DFT (r2SCAN) gives the (112̄0) facet of Ca₃MoO₆ (calcium molybdenum oxide) in R3̄ (remark: from the mean of two faces 0.7 eV apart) a semilocal electron affinity of 2.46 eV and a semilocal ionisation energy of 5.44 eV.
DFT (r2SCAN) predicts that the (001) facet of Zr₃TiO₈ (zirconium titanium oxide) in I4̄2m (remark: about 0.5 eV less on a face of like energy) has a semilocal electron affinity of 4.00 eV and a semilocal ionisation energy of 7.95 eV.